formula; space group; case; theory; EC − ED of the anion vacancy (DD-RSH-CAM) [eV]; EA − E_VBM of the defect (DD-RSH-CAM) [eV]; depth of the deepest CTL from the closest band edge (DD-RSH-CAM functional) [eV]
orthorhombic ordered Mg0.5Zn0.5S; No. 33; S vacancy (V_S); the study of a defect in DD-RSH-CAM (with r2SCAN's lattice and size correction); 2.20; 4.41; 2.20
AcSBr; P21/c; S vacancy; the study of a defect in DD-RSH-CAM (with r2SCAN+rVV10's lattice and size correction); 1.45; 4.65; 2.21